## Br₆Rb₂U (Fm3̄m), +3% (001) biaxial strain
PBEsol+SOC results
remark: doubtful
density of electronic states g(E) within roughly 0.2 eV on either side of the Fermi level: 0.695 states/eV per atom

## C₇H₈N₄Te (P2₁), -1% (010) biaxial strain
HSE06+D3 results
calculated bandgap: 2.43 eV

## In₄S₃Si (Pmmm)
HISS+SOC results
calculated bandgap: 0.00 eV

## SiTi₃ (Fm3̄m)
revTPSS results
V/N: 15.2 Å³/atom

## LiLa2TaO6 (P21/c), +2.4% shear strain between [100] and [010]
TM results
calculated smallest valence-to-conduction band gap at the same k-point: 4.000 eV

## ordered GaSe₀.₇₅S₀.₂₅ (P6₃mc), under an applied pressure of 1.5 GPa
HSE06+D3 results
calculated bandgap: 1.84 eV

## MoN₄Ru₂V (P3m1)
PBEsol+DMFT results
calculated bandgap: 0.00 eV

## CuGa₄MnSe₈ (R3m), under biaxial strain of +4.5% in the (0001) plane, other dimensions fixed
r²SCAN results
magnetization M: 0.28 μB/atom

## HgPbSnTe₃ (Imm2)
r²SCAN results
V/N: 31.7 Å³/atom

## B₆ScV₂ (P6/mmm)
PBEsol results
V/N: 8.3 Å³/atom

## CdIn₇ (Fm3̄m)
MACE-MPA-0 (machine-learned potential) results
ΔEf: 0.01 eV/atom

## H₁₁Na₂O₈P (Pmn2₁), uniaxial ε_[100] = +3%, ε⊥ = 0
CAM-B3LYP results
calculated smallest valence-to-conduction band gap at the same k-point: 10.20 eV